HISS gives hexagonal GOS(10-11) surface (8.9 Å film) an electron affinity (EA) of 1.34 eV.

r2SCAN+SOC predicts that CdSn₄Te₅ (I4/mmm, No. 139) has a density of states within about 0.2 eV of the Fermi energy of 0.101 states/eV per atom.

MACE-MPA-0 (machine-learned potential) gives a neutral carbon-on-silicon antisite defect (C_Si) (next to 1 C) in GeSi₄C (Imm2, No. 44) (30-atom cell, from the pure elements) an E_f of 1.35 eV.

HSE12 gives YTiGe (I4/mmm) a density of states within about 0.2 eV of the Fermi energy of 0.247 states/eV per atom, a spin polarization around the Fermi energy of 78.22 % and a maximum local spin moment of 1.224 μB.

r2SCAN predicts that WFe₃Si₂ (P4/mmm, No. 123) has a reflectance (589 nm) of 54.31 % and a n at 193 nm of 2.545.

MACE-MPA-0 (machine-learned potential) predicts that Ti₂CoPd (P4/mmm, No. 123) has a C44 of 46.71 GPa, an isotropic Poisson ratio (VRH) of 0.372, a speed of sound (longitudinal, polycrystalline) of 4.919 km/s, a polycrystalline shear wave velocity of 2.222 km/s and a ΘD (elastic) of 306.9 K.

r2SCAN predicts that iron replacing titanium (Fe_Ti) in Ti₃Al (trititanium aluminide) (P6₃/mmc, No. 194) (1 in 18) (remark: doubtful: the moment doesn't fit the electron count, so bands are partly filled on this k-mesh) has a net magnetic moment of the simulation cell (spin only) of 3.487 μB and a maximum local spin moment of 2.857 μB.

r2SCAN+rVV10 predicts that TiVAl₂(110) surface (P4/mmm, No. 123) (5.8 Å film) (remark: doubtful) has a net spin moment of 0.31 Bohr magnetons per atom.

PET-MAD-S 1.6 (machine-learned potential) gives a neutral arsenic vacancy defect (Vac_As) (site 1 of 2) in Sc₄As₃Se (Cmmm, No. 65) (32-atom cell, from the pure elements) an E_f of 4.02 eV.

In the lab, bulk Mg3V2O8 (Cmce) shows an optical gap of 3.85 eV (fundamental absorption boundary, optical absorption). HSE06 predicts that the (0001) surface of Mg3V2O8 (R-3m) (4.6 Å film) has a calculated band-gap energy of 1.56 eV.

PBEsol+D3(BJ) gives In₃GaPAs₃(11-20) surface (P3m1, No. 156) (6.3 Å film) a calculated lowest direct band-gap energy E_dir of 1.040 eV.

PBEsol+DMFT predicts that RuN₂ (ruthenium dinitride) (Pnnm, No. 58) has a largest long-lived d-shell local moment in the paramagnetic state of 0.141 μB and a maximum equal-time d-shell moment of 1.466 μB.

HSE06 predicts that the (010) surface of CdS (Pmmn) (12.7 Å film) has an E_surf of 0.26 J/m^2.

r2SCAN+SOC predicts that GaAl₂P₃(110) surface (C222₁, No. 20) (10.4 Å film) (remark: doubtful: it includes the strain energy of another functional's geometry) has an E_surf of 1.68 J/m^2.

r2SCAN+SOC predicts that Sn substituting for Ta in Ti2Ta2C3 (P-1) (1 in 8) (remark: doubtful: it includes the strain energy of another functional's geometry) has a substitutional energy of 5.25 eV.

PBEsol predicts that SiGeO4 (C2) has an electron effective mass m* of 0.51 m_0.